DFT results

1. Sr-In-Bi compound Sr5In2Bi6 in Pbam, (120) surface: DFT-r2SCAN H2O adsorption energy ΔE_ads in the molecular state from r2SCAN -1.02 eV
2. Zn2Ge2SbP3 in C2: DFT-r2SCAN calculated E_g 1.0 eV